Computed values

Q: What does HSE06 give for ScTaO4 in P21/c?
A: The m_e* is 0.66 mₑ.

Task: estimate the TASK result for Al2AgNaS2Te2 in C2.
Answer: m_e* 0.29 mₑ

Q: What does r2SCAN+D3(BJ) give for AsBi3P2 in Cm?
A: The m_e* is 0.20 mₑ.

Q: What does PBEsol give for AlIn4AgTe8 in P-42m?
A: The m_e* is 0.08 mₑ.

Q: What does r2SCAN+D3(BJ) give for Zn2HgCd3S6 in P3m1?
A: The m_e* is 0.15 mₑ.

Task: estimate the r2SCAN+D3(BJ)-ATM result for RuBiSe in P21/c.
Answer: m_e* 0.49 mₑ

Task: estimate the rMGGAC result for MgCaPH in P4/nmm (remark: doubtful).
Answer: m_e* 0.40 mₑ

Q: What does r2SCAN+D3(BJ)-ATM give for Cd2Mg4Te3S3 in P1?
A: The m_e* is 0.22 mₑ.

Q: What does r2SCAN+D3(BJ)-ATM give for Cu2Al2Te3Se in C2?
A: The m_e* is 0.18 mₑ.

Q: What does HSE06 give for InYCO in P63mc?
A: The m_e* is 0.30 mₑ.

Task: estimate the MGGAC result for PdKRbH2 in I4mm.
Answer: m_e* 0.37 mₑ

Task: estimate the r2SCAN result for Cd2Pb2SeTe3 in R3m.
Answer: m_e* 0.61 mₑ

Experimentally, SnO2 (P42/mnm) has an electron mass of 0.24 m_e (rutile).
Q: What does PBEsol give for tetragonal rutile SnO2?
A: The m_e* is 0.18 mₑ.

Q: What does mBEEF give for AuAsO4 in I-4 (remark: doubtful)?
A: The m_e* is 2.93 mₑ.

Q: What does PBEsol give for GaAgMgSe2S in P1?
A: The m_e* is 0.12 mₑ.

Q: What does HSE06 give for PbHg3S3Te in Pmn21?
A: The m_e* is 0.32 mₑ.